First-principles data

DFT-PBEsol run on AuCuSn2 (space group P-3m1), (11-20) surface, 8.5 Å film finished: specific surface energy = 0.89 J/m^2
DFT-PBEsol run on alpha-elemental chromium, (001)-oriented surface, 9.9 Å film (remark: doubtful) finished: specific surface energy = 4.05 J/m^2 [experiment: Cr (bcc, Im-3m): mean surface energy = 2.2 J/m²]
PBE+D3(BJ) run on Cd5S3SeTe (space group #160), (11-20)-oriented surface, 4.2 Å film (remark: doubtful: it includes the strain energy of another functional's geometry) finished: specific surface energy = 0.40 J/m^2
DFT-PBE run on MgZnO2 (space group #156), (11-20)-oriented surface, 8.2 Å film finished: specific surface energy = 1.11 J/m^2